DFT results

| Formula | Symmetry | System | Method | Remark | Result |
|---|---|---|---|---|---|
| LiCoC4O4 | P-43m | B substituting for C, 12.5% B | r2SCAN | - | lattice constant a 5.549 angstrom; avg. dopant–NN distance 1.231 angstrom; relative change in mean atomic volume -0.895 % |
| Ba3Mg3In2Ge | P-62m | - | PBEsol | - | lattice constant a 8.447 angstrom; lattice parameter c 4.573 angstrom; D_calc 4.626 g/cm^3; mean nearest-neighbour distance 3.216 angstrom; mean bond length at the Ge site for 9-fold coordination 3.140 angstrom |
| Ti2RuSi2 | - | (100) film, about 9 Å thick (on the ordered crystal's own axes), with Hf for the outermost Ti | MS1 | - | WF 3.97 eV |
| monoclinic RbGaP | C2/m | - | PBEsol | - | volume 24.8 Å3/atom |
| monoclinic Ge2Si | Cm | V(Ge)[0] (site 4 of 8), 72-atom cell, Ge-rich | r2SCAN | doubtful | defect formation enthalpy ΔHf 2.97 eV |
| YNi3 | C2/m | Ta substituting for Y (16-fold site), 1 in 9 | r2SCAN | - | substitutional energy 0.96 eV |
| orthorhombic ordered In0.25Ga0.25Al0.5N | Amm2 | - | HSE06 | - | calculated largest energy gap near the Fermi level 2.895 eV; calculated HOMO-LUMO energy gap ΔEHL 2.895 eV |
| monoclinic ordered Hf0.5Zr0.5STe | C2/m | two-dimensional crystal, 1 layer | rVV10 | - | WF 5.11 eV |
| tetragonal Ca2Pt4AgGa3 | P-4m2 | V(Pt)[0] (site 1 of 3), 30-atom cell | MS-B86bl | - | density of states N(E) averaged over approximately EF ± 0.4 eV 0.383 states/eV per atom |
| trigonal CsInVCl6 | P312 | neutral interstitial vanadium, 27-atom cell, from the pure elements | PBEsol | not the ground state | defect formation enthalpy ΔHf 1.13 eV |
| MoVS3Se | Pm | - | HISS | - | density of states N(E) averaged over approximately EF ± 0.4 eV 0.274 states/eV per atom |
| hexagonal ZrIr3B4 | P6_3/m | - | AM05 | - | density of states N(E) averaged over approximately EF ± 0.4 eV 0.268 states/eV per atom |